| Compound | System | Theory | Remark | Result |
|---|---|---|---|---|
| tetragonal BaTiO3(001) film (space group P4mm) between two short-circuited SrO-terminated SrVO3(001) electrodes | 17 cation-containing layers, TiO2 facing the electrodes, cubic SrVO3 perovskite strained into registry with the film, atomically abrupt, monodomain | HSE06 band edges on the r2SCAN+rVV10 line-up | this method missed its lab check; sensitive to spin; carriers spilled into the film in r2SCAN+rVV10, so barriers and fields reflect a pinned band edge, not the interface | electron Schottky barrier height with polarization pointing away from the interface 0.74 eV; Φ_n (P pointing toward the interface) 0.14 eV; hole Schottky barrier height with polarization pointing away from the interface 2.58 eV; φ_Bp at the interface where P points from the film into the electrode 3.18 eV |
| short-circuited capacitor of (001)-oriented monoclinic Hf0.5Zr0.5O2 (space group P21/c) with (0001)-oriented ruthenium electrodes | 8 cation planes thick, ordered alloy, clamped to the polar phase's lattice, twofold axis a along the polar phase's long axis, hcp Ru strained to fit the film, abrupt single-domain model | PBEsol with a finer k-mesh on r2SCAN+rVV10 geometries | the same calculation in HSE06 missed its lab check; the electrode is strained by up to 5.9% | electron injection barrier (average of top and bottom contacts) 1.04 eV; p-type SBH (average of both contacts) 2.74 eV |
| orthorhombic (Pca2_1) Hf0.5Zr0.5O2(001) ferroelectric capacitor with W(110) electrodes at zero bias | 8 cation planes thick, ordered alloy, bcc W strained to fit the film, abrupt single-domain model, polarization counted from cubic fluorite, with 1/2 O removed for each outermost cation at its top interface, polarized away from the top interface | TASK on r2SCAN+rVV10 geometries | the same calculation in HSE06 missed its lab check | electron Schottky barrier height with polarization pointing away from the interface 1.94 eV; Φ_n (P pointing toward the interface) 2.29 eV; hole Schottky barrier height with polarization pointing away from the interface 3.42 eV; φ_Bp at the interface where P points from the film into the electrode 3.07 eV |
| capacitor stack at 0 V (film: wurtzite AlN (0001), both electrodes: Zr (0001)) | 8 cation planes thick, hcp Zr strained to fit the film, single domain | self-consistent HSE06 on r2SCAN+rVV10 geometries | the same calculation in HSE06 missed its lab check; an electrode reconstructed; an interface reacted; a hybrid is unreliable in the metal | electron Schottky barrier height with polarization pointing away from the interface 2.47 eV; Φ_n (P pointing toward the interface) 3.05 eV; hole Schottky barrier height with polarization pointing away from the interface 3.22 eV; φ_Bp at the interface where P points from the film into the electrode 2.64 eV |
| wurtzite GaN(0001) film sandwiched between N-terminated NbN(111) electrodes under short-circuit conditions | single-domain film of 8 cation layers, sharp interfaces, rocksalt NbN electrodes strained to the film lattice | HSE06 band edges on the r2SCAN+rVV10 line-up | this method missed its lab check; in GaN, electron barriers came out too high and hole barriers too low | electron Schottky barrier height with polarization pointing away from the interface 1.90 eV; Φ_n (P pointing toward the interface) 1.46 eV; hole Schottky barrier height with polarization pointing away from the interface 1.37 eV; φ_Bp at the interface where P points from the film into the electrode 1.81 eV |
| tetragonal BaTiO3(001) film (space group P4mm) between two short-circuited SrO-terminated SrIrO3(001) electrodes | 17 cation-containing layers, TiO2 facing the electrodes, cubic SrIrO3 perovskite strained into registry with the film, atomically abrupt, monodomain | RPBE on r2SCAN+rVV10 geometries | the same calculation in HSE06 missed its lab check; a band edge may be pinned at the Fermi level | electron Schottky barrier height with polarization pointing away from the interface 0.84 eV; Φ_n (P pointing toward the interface) 0.26 eV; hole Schottky barrier height with polarization pointing away from the interface 1.05 eV; φ_Bp at the interface where P points from the film into the electrode 1.64 eV |
| shorted KNbO3-based FeCAP (P4mm phase, (001) orientation) with Pd(001) electrodes | 17 cation planes thick, ending in NbO2, fcc Pd strained to fit the film, abrupt single-domain model | RPBE on r2SCAN+rVV10 geometries | the same calculation in HSE06 missed its lab check; sensitive to the k-mesh; carriers spilled into the film in r2SCAN+rVV10, so barriers and fields reflect a pinned band edge, not the interface | electron Schottky barrier height with polarization pointing away from the interface -0.10 eV; Φ_n (P pointing toward the interface) -0.44 eV; hole Schottky barrier height with polarization pointing away from the interface 1.74 eV; φ_Bp at the interface where P points from the film into the electrode 2.08 eV |
| capacitor stack at 0 V (film: wurtzite Al0.67Sc0.33N (0001), both electrodes: Ru (0001)) | hcp ruthenium contacts strained to fit a film 6 cation layers thick, ordered alloy with the less common cation in zigzag chains, sharp interfaces, single polarization domain | LDA on r2SCAN+rVV10 geometries | the same calculation in HSE06 missed its lab check; the film is so thin that its interfaces distort its middle | electron Schottky barrier height with polarization pointing away from the interface 0.96 eV; Φ_n (P pointing toward the interface) 1.43 eV; hole Schottky barrier height with polarization pointing away from the interface 1.74 eV; φ_Bp at the interface where P points from the film into the electrode 1.27 eV |
| a shorted capacitor of tetragonal (P4mm) BaTiO3 (001) between Ru-ended RuAl(001) electrodes | 17 cation planes thick, ending in TiO2, CsCl-type RuAl strained to fit the film, abrupt single-domain model | TASK on r2SCAN+rVV10 geometries | the same calculation in HSE06 missed its lab check; the electrode is strained by up to 5.9%; carriers spilled into the film in r2SCAN+rVV10, so barriers and fields reflect a pinned band edge, not the interface | electron Schottky barrier height with polarization pointing away from the interface 0.75 eV; Φ_n (P pointing toward the interface) -0.01 eV; hole Schottky barrier height with polarization pointing away from the interface 1.86 eV; φ_Bp at the interface where P points from the film into the electrode 2.62 eV |
| wurtzite AlN(0001) film sandwiched between Nb-terminated NbN(111) electrodes under short-circuit conditions | single-domain film of 8 cation layers, sharp interfaces, rocksalt NbN electrodes strained to the film lattice | PBEsol in Quantum ESPRESSO on r2SCAN+rVV10 geometries | the same calculation in HSE06 missed its lab check; an electrode reconstructed | electron Schottky barrier height with polarization pointing away from the interface 2.32 eV; Φ_n (P pointing toward the interface) 1.83 eV; hole Schottky barrier height with polarization pointing away from the interface 1.88 eV; φ_Bp at the interface where P points from the film into the electrode 2.36 eV |
| a shorted capacitor of tetragonal (P4mm) PbTiO3 (001) between Rh(001) electrodes | 17 cation planes thick, ending in PbO, fcc Rh strained to fit the film, abrupt single-domain model | HSE06 band edges on the r2SCAN+rVV10 line-up | this method missed its lab check | electron Schottky barrier height with polarization pointing away from the interface 1.50 eV; Φ_n (P pointing toward the interface) 1.27 eV; hole Schottky barrier height with polarization pointing away from the interface 1.45 eV; φ_Bp at the interface where P points from the film into the electrode 1.68 eV |
| tetragonal BaTiO3(001) film (space group P4mm) between two short-circuited SrO-terminated SrRuO3(001) electrodes | 21 cation-containing layers, TiO2 facing the electrodes, cubic SrRuO3 perovskite strained into registry with the film, atomically abrupt, monodomain | PBEsol on r2SCAN+rVV10 geometries | the same calculation in HSE06 missed its lab check; a band edge may be pinned at the Fermi level | electron Schottky barrier height with polarization pointing away from the interface 0.89 eV; Φ_n (P pointing toward the interface) 0.12 eV; hole Schottky barrier height with polarization pointing away from the interface 0.92 eV; φ_Bp at the interface where P points from the film into the electrode 1.69 eV |
| orthorhombic (Pca2_1) Hf0.5Zr0.5O2(001) ferroelectric capacitor with Mo(110) electrodes at zero bias | abrupt-interface single-domain slab with 8 cation planes, ordered cation arrangement, film lattice imposed in plane on bcc Mo, zero of polarization at cubic fluorite, 1/2 N inserted at the top interface per topmost cation, P toward the bottom electrode | TASK on r2SCAN+rVV10 geometries | the same calculation in HSE06 missed its lab check | electron Schottky barrier height with polarization pointing away from the interface 1.83 eV; Φ_n (P pointing toward the interface) 1.82 eV; hole Schottky barrier height with polarization pointing away from the interface 3.52 eV; φ_Bp at the interface where P points from the film into the electrode 3.52 eV |
| polar orthorhombic Hf0.5Zr0.5O2(001) thin film (space group Pca2_1) with silicon-terminated CoSi2(001) top and bottom electrodes shorted together | 8 cation planes thick, ordered alloy, fluorite-type CoSi2 strained to fit the film, abrupt single-domain model, polarization counted from cubic fluorite, with 1 O removed for each outermost cation at its top interface, polarized toward the top interface | PBEsol with a finer k-mesh on r2SCAN+rVV10 geometries | the same calculation in HSE06 missed its lab check; the electrode is strained by up to 5.1% | electron Schottky barrier height with polarization pointing away from the interface 1.08 eV; Φ_n (P pointing toward the interface) 0.40 eV; hole Schottky barrier height with polarization pointing away from the interface 2.91 eV; φ_Bp at the interface where P points from the film into the electrode 3.60 eV |
| shorted metal-ferroelectric-metal structure of Pca2_1 Hf0.5Zr0.5O2(001) with O-terminated RuO2(100) as top and bottom electrodes | 8 cation planes thick, ordered alloy, rutile RuO2 strained to fit the film, abrupt single-domain model, polarization counted from cubic fluorite | HSE06 band edges on the r2SCAN+rVV10 line-up | this method missed its lab check; sensitive to spin; the film became distorted at an interface | electron Schottky barrier height with polarization pointing away from the interface 4.16 eV; Φ_n (P pointing toward the interface) 2.54 eV; hole Schottky barrier height with polarization pointing away from the interface 1.58 eV; φ_Bp at the interface where P points from the film into the electrode 3.20 eV |
| a shorted capacitor of wurtzite Al0.67Sc0.33N (0001) between Au(111) electrodes | 8 cation planes thick, ordered alloy with zigzag chains of the rarer cation, fcc Au strained to fit the film, abrupt single-domain model | PBEsol in Quantum ESPRESSO on r2SCAN+rVV10 geometries | the same calculation in HSE06 missed its lab check; an electrode reconstructed | electron Schottky barrier height with polarization pointing away from the interface 1.80 eV; Φ_n (P pointing toward the interface) 1.18 eV; hole Schottky barrier height with polarization pointing away from the interface 0.80 eV; φ_Bp at the interface where P points from the film into the electrode 1.41 eV |